Calculated properties

| formula | symmetry | functional | maximum ρλ over the transport axes [×10⁻¹⁶ Ω m²] |
|---|---|---|---|
| HfCuB | #63 | r2SCAN | 68.2 |